First-principles data

At the rev-vdW-DF2 level, the band of the antisymmetric N-C stretch of CH3 bonded to N (mixed with the skeletal bend at Ga bonded to N and three O; one mode per cell) at the reacting site after the step SiMe3(NMe2) → SiMe3* + NMe2* on bare beta-Ga2O3 (010) (cell covering 1.4 square nanometres) (remark: the product may have lower forms) shows a mean internuclear distance r of the bonds taking part in the stretch of 1.494 angstrom. At the HSE06 ΔSCF on r2SCAN+rVV10 geometries level, a surface Al atom (bonded to 5 O, and to O of the adsorbate; 1.9 Å below the adsorbate-free surface's top heavy atom) beside intact adsorbed Si(OEt)4 on amorphous Al2O3 with 7.2 OH per nm² (coverage 0.45 per nm²) (remark: its lab check passed, but had no case like this; one small patch, and a learned potential made the glass; the surface is metastable, as it has a lower form) shows a ΔEB(Al 2p3/2) relative to the substrate line of 0.78 eV. According to r2SCAN+rVV10 with HSE06 band edges, Bi on Al's site in In3AlAs4 (P-43m) (an ordered alloy, with the pure elements as reservoirs) (remark: not checked against measurements) has a formation energy ΔEf with the Fermi level at the center of the bandgap of 2.19 eV and an equilibrium charge state for a mid-gap Fermi level of 1 e. At the ωB97X-D3(BJ) level, the transition state for the protolysis reaction WCl5 + CH3C(O)OH → W(CH3C(O)O)Cl4 + HCl in the gas phase (S = 1/2 pathway) shows a length of the W-Cl bond being cleaved of 2.72 angstrom, a Mayer bond order (MBO) of the W–Cl bond being broken of 0.35, a length of the H-O bond being cleaved of 4.04 angstrom, a Mayer bond order (MBO) of the H–O bond being broken of 0.00, a r_W–O (forming bond) of 1.84 angstrom and a Mayer bond order of the developing tungsten–oxygen bond of 1.16.